Calculated properties

| formula | system | functional | remark | E<sub>strain</sub> [meV atom⁻¹] |
|---|---|---|---|---|
| 1T-HfSe<sub>2</sub> | +4.5% strain applied along the [1-100] axis | r²SCAN+D3(BJ) | doubtful: two programs disagree under rev-vdW-DF2 | 17.85 |